Crystal	Space group	Case	Theory	Remark	Result
dolomite (CaMgC2O6)	-	-	GW (G₀W₀@r2SCAN)	-	calculated smallest direct gap 9.357 eV
trigonal WHfS2Te2	P-3m1	-	rev-vdW-DF2	-	density of states within about 0.4 eV of the Fermi level 0.464 states/eV per atom
tetragonal Mg2Sc2Li	I4/mmm	biaxial ε∥ = +1%, (100) plane	PBEsol	-	volume 21.9 Å³ per atom
cubic K4Ta3NbO12	Im-3m	biaxial ε∥ = -2%, (111) plane	r²SCAN	-	energy relative to the unstrained cell 12.76 meV/atom; mean in-plane stress, positive in tension -7.875 GPa
tetragonal Ru4CoAu4	I4/mmm	-3.6% (100) biaxial strain, out-of-plane dimension fixed	HISS	-	density of states within about 0.2 eV of the Fermi level 0.419 states/eV per atom; spin polarisation near the Fermi level -5.04 %; largest spin moment on one atom 2.501 μB
monoclinic Ga2SSe2	C2/m	-	HSE06	-	calculated smallest direct gap 1.338 eV
Ta2PdNi3Al2	P3m1	-	HSE06	doubtful: the average over energy may be far from the value at the Fermi level itself, and can even change the other way	density of states within about 0.2 eV of the Fermi level 0.342 states/eV per atom
monoclinic Rb2BaCd2S4	C2/m	-	HSE06	-	volume 31.4 Å³ per atom